First-principles data

low quartz (silicon(IV) oxide), Si-site vacancy, total magnetic moment 0 μB for q = 0 and 1 μB for q = -1, metastable configuration at q = -1 / hybrid DFT (HSE06) (remark: one charge is never the lowest (negative U)) / ΔQ (0/-1) 7.86 amu^½ Å / largest single-atom relaxation between charge states 0 and -1 1.32 Å
nitrogen vacancy near the Si$_{4}$O$_{5}$N$_{2}$/Si(001) interface, d = 1.7 Å from interface 1 into a-Si$_{4}$O$_{5}$N$_{2}$, local coordination 3 × Si / hybrid DFT (HSE06) (remark: one site in one model; not converged with the cell's size; this method missed its lab check; includes rebonding) / ΔQ (+1/-1) 10.1 amu^½ Å
baddeleyite-type hafnium(IV) oxide, Ag interstitial, total magnetization (μB): 0 for q = +1, 1 for q = 0 / HISS (remark: one charge is never the lowest (negative U)) / ΔQ (+1/0) 2.72 amu^½ Å / largest single-atom relaxation between charge states +1 and 0 0.15 Å
β-trisilicon tetranitride, C interstitial, total magnetic moment 1 μB for q = -3 and 0 μB for q = -4, metastable configuration at q = -3 / DD-r2SCAN (remark: one charge is never the lowest (negative U); the same atoms are lower as another defect; an unsure charge correction) / ΔQ (-3/-4) 1.55 amu^½ Å / largest single-atom relaxation between charge states -3 and -4 0.22 Å
InGaZnO$_{4}$ (indium gallium zinc oxide) (P2/m), vacancy–H defect pair (V$_{\mathrm{Zn}}$–H$_{\mathrm{i}}$), no cation disorder, net spin moment per supercell 1 μB in charge state +2 and 0 μB in charge state +1 / DFT (r2SCAN) (remark: one charge would lose its carrier to a band) / ΔQ (+2/+1) 1.94 amu^½ Å / largest single-atom relaxation between charge states +2 and +1 0.15 Å
Ga vacancy near the interface of Al2O3 on GaN(0001), d = 0.8 Å from interface 1 into GaN, (0001) Ga-face of GaN abutting Al$_{2}$O$_{3}$, NN: 3 N + 1 O / hybrid DFT (HSE06) (remark: one site in one model; a metastable level; the defect moves or rebonds away from this site; includes a wider rearrangement of the stack; not converged with the cell's size; a broken-symmetry spin state; this method missed its lab check; includes rebonding) / ΔQ (+1/0) 19.9 amu^½ Å
β-gallium sesquioxide (C2/m), Mn at the Ga position, Ga site with 6 O ligands, mean bond length 2.00 Å, net spin moment 4 μB when the charge is 0 and 5 μB when it is -1 / DFT (r2SCAN) / ΔQ (0/-1) 2.11 amu^½ Å / largest single-atom relaxation between charge states 0 and -1 0.19 Å
diamond cubic elemental silicon (Fd-3m), Au–Te defect pair (Au$_{\mathrm{Si}}$–Te$_{\mathrm{Si}}$), total magnetization (μB): 1 for q = 0, 0 for q = -1 / DFT (r2SCAN) / ΔQ (0/-1) 2.23 amu^½ Å / largest single-atom relaxation between charge states 0 and -1 0.11 Å
wurtzite gallium mononitride, Re at the Ga position, total magnetization (μB): 1 for q = +1, 0 for q = 0 / HISS / ΔQ (+1/0) 1.49 amu^½ Å / largest single-atom relaxation between charge states +1 and 0 0.09 Å
diamond-cubic germanium (Fd-3m), Sb–vacancy defect pair (Sb$_{\mathrm{Ge}}$–V$_{\mathrm{Ge}}$), total magnetization (μB): 1 for q = -2, 0 for q = -3 / DD-r2SCAN (remark: less sure for a partly filled level; depends on the cell's size) / ΔQ (-2/-3) 1.51 amu^½ Å / largest single-atom relaxation between charge states -2 and -3 0.06 Å
an N vacancy near the interface of Al2O3 on Al0.25Ga0.75N(0001), 1.5 Å into the Al0.25Ga0.75N from interface 1, the Ga face, (0001), of Al0.25Ga0.75N against Al2O3, at a site bonded to 1 Al + 3 Ga / hybrid DFT (HSE06) (remark: one site in one model; one charge is only metastable; the defect moves or rebonds away from this site; this method missed its lab check; includes rebonding) / ΔQ (+1/-1) 15.4 amu^½ Å
alpha-Al2O3 (R-3c), interstitial O, net spin 2 μB at charge +2 and 1 μB at charge +1 / hybrid DFT (HSE06) (remark: the same atoms are lower as another defect; the spin is unsure) / ΔQ (+2/+1) 1.83 amu^½ Å / largest single-atom relaxation between charge states +2 and +1 0.22 Å
HfSiO$_{4}$ (hafnium(IV) silicate) (I4$_{1}$/amd), Hf-site vacancy, total magnetization (μB): 0 for q = 0, 1 for q = -1 / DD-r2SCAN (remark: one charge is never the lowest (negative U)) / ΔQ (0/-1) 6.23 amu^½ Å / largest single-atom relaxation between charge states 0 and -1 0.88 Å
interstitial H near the interface of SiO2 on the polar faces of GaN, 0.1 Å into the amorphous SiO2 from interface 2, the N face, (000-1), of GaN against SiO2, bonded to 1 N at charge +1, bonded to 1 Si at charge -1 / hybrid DFT (HSE06) (remark: one site in one model; one charge is only metastable; this method missed its lab check; includes rebonding) / ΔQ (+1/-1) 9.7 amu^½ Å
4H-carborundum (P6$_{3}$mc), O–vacancy defect pair (O$_{\mathrm{C}}$–V$_{\mathrm{Si}}$), hexagonal C site plus cubic (k) Si site, M(q = -1) = 1 μ_B, M(q = -2) = 0 μ_B / DFT (r2SCAN) / ΔQ (-1/-2) 0.69 amu^½ Å / largest single-atom relaxation between charge states -1 and -2 0.07 Å
wurtzite aluminium nitride, Ge at the N position, total magnetization (μB): 0 for q = +5, 1 for q = +4 / DFT (r2SCAN) (remark: one charge is never the lowest (negative U); an unsure charge correction) / ΔQ (+5/+4) 8.80 amu^½ Å / largest single-atom relaxation between charge states +5 and +4 0.86 Å